| compound | functional | remark | W_sep [J m⁻²] | W_ad (capped at 2γ_metal) [J m⁻²] | wetting angle θ [deg] |
|---|---|---|---|---|---|
| Os(0001)/Nb2O5(110) | r²SCAN+rVV10 | this method failed a lab check: a work of adhesion's change between two substrates | 1.34 | 1.34 | 129 |